Calculated properties

crystal	symmetry	method	result
Zn₂Ni₉Hf	#123	DFT-r2SCAN	g(E_F) 0.60 per eV per atom
Ba2GaBiAs	P21/m	r2SCAN+rVV10	reflectance at a wavelength of 450 nm 37 %; reflectance at a wavelength of 550 nm 30 %; reflectance at a wavelength of 633 nm 31 %; reflectance at a wavelength of 650 nm 31 %
VFeCu	Cmcm	DFT-r2SCAN	magnetic moment at the V site -1.52 μ_B; magnetic moment at the Fe site 2.42 μ_B; magnetic moment at the Cu site -0.06 μ_B
Pb₃Pt₂NiY₃	#189	DFT-r2SCAN	nearest-neighbour Ni–Pb distance 2.74 Å; nearest-neighbour Pt–Pb distance 2.92 Å; nearest-neighbour Y–Pt distance 3.03 Å